DFT results

Calculations on LuBi<sub>7</sub>Ti<sub>16</sub>O<sub>44</sub> (space group No. 1) with r2SCANh yield a computed E<sub>gap</sub> of 3.45 eV. With r2SCAN+rVV10, we obtain for CuPS (space group No. 62) a computed E<sub>gap</sub> of 0.00 eV.